r²SCAN gives Rh on Zr's site in monoclinic ZrO2 in P21/c (remark: this charge state isn't settled) a minimum Rh–O interatomic distance in charge state +4 of 1.87 angstrom and a Rh off-site displacement, q = +4 of 0.45 angstrom.